crystal & space group & functional & mean distance from the Cl site to its first shell of neighbours [Å] \\
\hline
WOCl3 & C2/m & r²SCAN+rVV10 & 2.374 \\